Formula & Case & Theory & Remark & NQCC C_Q for ¹⁷O [MHz] \\
\hline
amorphous form of InGaZnO4 & O atom (bonded to 2 In, 1 Ga and 1 Zn; 2.71 Å from the defect) at an O vacancy holding one H (charge -1; as H on metal; the missing O was bonded to 1 In, 1 Ga and 1 Zn; nearest metals Zn at 2.0 Å, In at 2.1 Å, Ga at 2.2 Å, Ga at 2.6 Å and Ga at 2.9 Å) & LAK on r2SCAN geometries & such values missed their lab check; a learned potential made the glass; it may ionize in a larger cell; metals trap two of the electrons, and in HSE06 such forms are almost never as stable as charge +1 & -1.61 \\